Calculated properties

Formula & Symmetry & System & Method & Remark & Result \\
\hline
the fourth intermediate in the aqueous cleavage of the Si-O bond of SiF3-OAs(OH)2 (a cluster model of arsenic-doped oxide) by HF2⁻ & - & 3 further explicit waters, etchant at 1 mol/L, associative path; at this point: adduct & ωB97M-V/SMD//B3LYP-D4 & - & Wiberg index of the scissile Si–O bond to the leaving group 0.52; IAO atomic charge at the Si centre 1.97 e; net atomic charge of the leaving O from IAO population analysis -0.93 e \\
rutile-type TiO₂ with 2 substitutional Sc on the Ti sublattice and 1 vacancy on the O sublattice per 8-formula-unit cell & - & lowest-energy ordering found, stress-free Imm2 structure & DD-PBE0 on r2SCAN+rVV10 geometries & not checked against measurements & calculated energy band gap 3.88 eV \\
monoclinic O₂Zr & #14 & Ru replacing Zr (RuZr) & r2SCAN with HSE06 band edges & a charge may not be stable; the carriers may be the host's own; a further charge may be stable & most positive thermodynamically stable charge state 4 e \\
clean Si(111)-2×2 with adatoms & - & band of the symmetric C-H stretch of CH3 bonded to Si (one mode per cell) at the reacting site after the step SiH3CH3(g) → SiH2CH3* + H* (at an adatom and the nearest rest atom (bare Si and bare Si)), 1.5 nm² cell & rev-vdW-DF2 & the product may have lower forms & harmonic normal-mode frequency 2932 cm^-1 \\